DFT results

rhombohedral Pb₃Sn₂S₃Se₂ [R3m], at 1 GPa / LDA / volume: 24.9 Å³ per atom
tetragonal CaSiAs₂ [I4̄2d] / PET-MAD-S 1.6+D3(BJ) (machine-learned potential) / volume: 23.5 Å³ per atom
rhombohedral SrAg₂Ga [R3̄m], +1.6% uniaxial strain along [1-100], other dimensions held / OFR2 / density of states within about 0.2 eV of the Fermi level: 0.489 states/eV per atom / mean Fermi velocity: 6.857 10⁵ m/s
trigonal CaPbSeO₆ [P312] / r2SCAN+rVV10 / hole mass (harmonic mean over directions): 4.467 m_e